DFT results

hydroxylated β-Ga₂O₃(010) (5.8 terminal and 5.8 bridging OH/nm²) after adsorption of 2.9 HF/nm², removal of one surface atom as GaF3(g), cell area 1.37 nm² by RPBE//r2SCAN+rVV10 (remark: not checked against measurements; an upper bound; the starting surface has a lower form) → removal energy (at the easiest site found, with any ligands taken from the surface) 3.10 eV